DFT results

Ca₃PtN [Pnma]
functional: r²SCAN
electric field gradient (EFG) Vzz at nitrogen nuclei: -0.21 ×10²¹ V/m²
asymmetry parameter of the electric field gradient at N: 0.77
absolute value of eQV_zz/h at the nitrogen nucleus: 0.102 MHz
highest N NQR frequency: 0.097 MHz

Bi₁₄O₂₀(SeO₄) [P1]
functional: r²SCAN
electric field gradient (EFG) Vzz at selenium nuclei: -1.31 ×10²¹ V/m²
asymmetry parameter of the electric field gradient at Se: 0.36

chrysoberyl (beryllium aluminum oxide)
functional: r²SCAN
electric field gradient (EFG) Vzz at beryllium nuclei: 0.23 ×10²¹ V/m²
asymmetry parameter of the electric field gradient at Be: 0.85
absolute value of eQV_zz/h at the beryllium nucleus: 0.292 MHz
highest Be NQR frequency: 0.162 MHz

FeHPO₄ [Pnma]
functional: r2SCAN+U
electric field gradient (EFG) Vzz at phosphorus nuclei: -2.01 ×10²¹ V/m²
asymmetry parameter of the electric field gradient at P: 0.77